DFT results

| Crystal | Symmetry | System | Theory | Result |
|---|---|---|---|---|
| triclinic BiNiO<sub>3</sub> | - | temperature: 300 | Boltzmann equation in r2SCAN+U | mode-averaged phonon linewidth normalized by frequency at 300 K in r2SCAN with a Hubbard U correction 2.8 %; relative contribution of phonon coherences to the lattice thermal conductivity at 300 K (BTE, r2SCAN+U) 12.20 % |
| KV3Si2O9 | P63/mmc | temperature: 300 | Boltzmann equation in r2SCAN+U | mode-averaged phonon linewidth normalized by frequency at 300 K in r2SCAN with a Hubbard U correction 1.1 %; relative contribution of phonon coherences to the lattice thermal conductivity at 300 K (BTE, r2SCAN+U) 4.59 % |
| Mg<sub>12</sub>HfV<sub>4</sub>O<sub>18</sub> | P2/m | temperature: 300 | Boltzmann equation in r2SCAN+U | mode-averaged phonon linewidth normalized by frequency at 300 K in r2SCAN with a Hubbard U correction 0.8 %; relative contribution of phonon coherences to the lattice thermal conductivity at 300 K (BTE, r2SCAN+U) 8.63 % |
| Fe2Ga2As2O9 | Pbam | temperature: 300 | Boltzmann equation in r2SCAN+U | mode-averaged phonon linewidth normalized by frequency at 300 K in r2SCAN with a Hubbard U correction 2.0 %; relative contribution of phonon coherences to the lattice thermal conductivity at 300 K (BTE, r2SCAN+U) 8.00 % |
| brownmillerite-type La<sub>2</sub>Co<sub>2</sub>O<sub>5</sub> | - | temperature: 300 | Boltzmann equation in r2SCAN+U | mode-averaged phonon linewidth normalized by frequency at 300 K in r2SCAN with a Hubbard U correction 4.1 %; relative contribution of phonon coherences to the lattice thermal conductivity at 300 K (BTE, r2SCAN+U) 23.23 % |
| La<sub>2</sub>Cu<sub>2</sub>O<sub>5</sub> | Pnma | temperature: 300 | Boltzmann equation in r2SCAN+U | mode-averaged phonon linewidth normalized by frequency at 300 K in r2SCAN with a Hubbard U correction 2.9 % |
| O'3-NaNiO<sub>2</sub> | - | temperature: 300 | Boltzmann equation in r2SCAN+U | mode-averaged phonon linewidth normalized by frequency at 300 K in r2SCAN with a Hubbard U correction 1.6 %; relative contribution of phonon coherences to the lattice thermal conductivity at 300 K (BTE, r2SCAN+U) 1.00 % |
| Mg<sub>3</sub>VO<sub>4</sub> | P2/c | - | Boltzmann equation in r2SCAN+U | mode-averaged phonon linewidth normalized by frequency at 300 K in r2SCAN with a Hubbard U correction 0.7 % |
| CsMnCrF<sub>7</sub> | C2 | temperature: 300 | Boltzmann equation in r2SCAN+U | mode-averaged phonon linewidth normalized by frequency at 300 K in r2SCAN with a Hubbard U correction 3.5 %; relative contribution of phonon coherences to the lattice thermal conductivity at 300 K (BTE, r2SCAN+U) 40.27 % |
| PbCu2WO6 | Pbca | temperature: 300 | Boltzmann equation in r2SCAN+U | mode-averaged phonon linewidth normalized by frequency at 300 K in r2SCAN with a Hubbard U correction 3.8 %; r2SCAN+U coherence fraction κ<sub>C</sub>/(κ<sub>P</sub> + κ<sub>C</sub>) at 300 K 48 % |
| Hf2V2O9 | Cmce | temperature: 300 | Boltzmann equation in r2SCAN+U | mode-averaged phonon linewidth normalized by frequency at 300 K in r2SCAN with a Hubbard U correction 2.9 %; relative contribution of phonon coherences to the lattice thermal conductivity at 300 K (BTE, r2SCAN+U) 22.46 % |
| TlAlTiSiO6 | I41/a | temperature: 300 | Boltzmann equation in r2SCAN+U | mode-averaged phonon linewidth normalized by frequency at 300 K in r2SCAN with a Hubbard U correction 11.1 % |
| CaCo<sub>6</sub>O<sub>12</sub> | C2/m | temperature: 300 | Boltzmann equation in r2SCAN+U | mode-averaged phonon linewidth normalized by frequency at 300 K in r2SCAN with a Hubbard U correction 0.6 % |
| Cu<sub>3</sub>AsO<sub>3</sub> | R3c | temperature: 300 | Boltzmann equation in r2SCAN+U | mode-averaged phonon linewidth normalized by frequency at 300 K in r2SCAN with a Hubbard U correction 10.8 % |
| VF2 | Pmn21 | temperature: 300 | Boltzmann equation in r2SCAN+U | mode-averaged phonon linewidth normalized by frequency at 300 K in r2SCAN with a Hubbard U correction 1.4 %; relative contribution of phonon coherences to the lattice thermal conductivity at 300 K (BTE, r2SCAN+U) 10.00 % |
| TaMoO<sub>4</sub> | I4<sub>1</sub>md | temperature: 300 | Boltzmann equation in r2SCAN+U | mode-averaged phonon linewidth normalized by frequency at 300 K in r2SCAN with a Hubbard U correction 1.1 %; relative contribution of phonon coherences to the lattice thermal conductivity at 300 K (BTE, r2SCAN+U) 2.28 % |
| Sr<sub>7</sub>Mn<sub>4</sub>O<sub>15</sub> | P2<sub>1</sub>/c | temperature: 300 | Boltzmann equation in r2SCAN+U | mode-averaged phonon linewidth normalized by frequency at 300 K in r2SCAN with a Hubbard U correction 2.9 %; relative contribution of phonon coherences to the lattice thermal conductivity at 300 K (BTE, r2SCAN+U) 34.66 % |
| Li<sub>2</sub>VO<sub>2</sub>F | P-3m1 | temperature: 300 | Boltzmann equation in r2SCAN+U | mode-averaged phonon linewidth normalized by frequency at 300 K in r2SCAN with a Hubbard U correction 3.7 %; relative contribution of phonon coherences to the lattice thermal conductivity at 300 K (BTE, r2SCAN+U) 6.67 % |
| TiTaVO6 | P42nm | temperature: 300 | Boltzmann equation in r2SCAN+U | mode-averaged phonon linewidth normalized by frequency at 300 K in r2SCAN with a Hubbard U correction 3.7 %; relative contribution of phonon coherences to the lattice thermal conductivity at 300 K (BTE, r2SCAN+U) 16.08 % |
| Cu3WO6 | Pa-3 | temperature: 300 | Boltzmann equation in r2SCAN+U | mode-averaged phonon linewidth normalized by frequency at 300 K in r2SCAN with a Hubbard U correction 5.6 %; r2SCAN+U coherence fraction κ<sub>C</sub>/(κ<sub>P</sub> + κ<sub>C</sub>) at 300 K 35 % |
| Ag<sub>2</sub>BiNi<sub>2</sub>V<sub>3</sub>O<sub>12</sub> | I4<sub>1</sub>/acd | temperature: 300 | Boltzmann equation in r2SCAN+U | mode-averaged phonon linewidth normalized by frequency at 300 K in r2SCAN with a Hubbard U correction 6.8 %; r2SCAN+U coherence fraction κ<sub>C</sub>/(κ<sub>P</sub> + κ<sub>C</sub>) at 300 K 69 % |
| Tl<sub>2</sub>Ni<sub>2</sub>(SO<sub>4</sub>)<sub>3</sub> | P2<sub>1</sub>3 | temperature: 300 | Boltzmann equation in r2SCAN+U | mode-averaged phonon linewidth normalized by frequency at 300 K in r2SCAN with a Hubbard U correction 6.7 %; r2SCAN+U coherence fraction κ<sub>C</sub>/(κ<sub>P</sub> + κ<sub>C</sub>) at 300 K 57 % |
| ZrV<sub>3</sub>O<sub>8</sub> | Pc | temperature: 300 | Boltzmann equation in r2SCAN+U | mode-averaged phonon linewidth normalized by frequency at 300 K in r2SCAN with a Hubbard U correction 1.8 %; relative contribution of phonon coherences to the lattice thermal conductivity at 300 K (BTE, r2SCAN+U) 12.94 % |
| Rb<sub>2</sub>CuOsO<sub>6</sub> | I4/mmm | temperature: 300 | Boltzmann equation in r2SCAN+U | mode-averaged phonon linewidth normalized by frequency at 300 K in r2SCAN with a Hubbard U correction 3.1 %; relative contribution of phonon coherences to the lattice thermal conductivity at 300 K (BTE, r2SCAN+U) 6.12 % |